{"formula": "rock-salt ScSe", "sg": "Fm-3m", "case": "+1% biaxial strain in the (001) plane", "xc": "DFT-PBEsol", "remark": "without LO-TO splitting", "top zone-centre optical mode [cm⁻¹]": 251}
{"formula": "ordered CaSe0.5Te0.5", "sg": "R-3m, rhombohedral", "xc": "DFT-r2SCAN", "cell volume per atom [Å³ per atom]": 29.2}
{"formula": "ScAl3N4", "sg": "R3m", "case": "+1.5% biaxial strain in the (0001) plane", "xc": "DFT-r2SCAN", "lowest optical phonon frequency at Γ (imaginary shown as negative) [cm⁻¹]": 106.8, "average ε∞": 4.938, "static refractive index n(0) averaged over directions": 2.222, "birefringence (ne − no)": -0.060}
{"formula": "L12 TiPd3", "case": "(001) in-plane biaxial strain of +2%, no out-of-plane cell relaxation", "xc": "MEAM (force field)", "lowest optical phonon frequency at Γ (imaginary shown as negative) [cm⁻¹]": 116.5}